Calculated properties

Compound  Symmetry  System  Method  Principal ¹⁴N hyperfine value (smallest in size) [MHz]  Principal ¹⁴N hyperfine value (middle in size) [MHz]  Principal ¹⁴N hyperfine value (largest in size) [MHz]  Core-polarization part of the isotropic ¹⁴N hyperfine coupling [MHz]
beta-Si3N4  #176  Mg on the Si site complexed with Al on the Si site, charge 0, spin 1/2, about C1 symmetry, nucleus: N with 2 Si at 1.73 Å and 1 Mg at 2.05 Å, with the most spin  HSE06  -11.9  -12.1  89.3  -33.4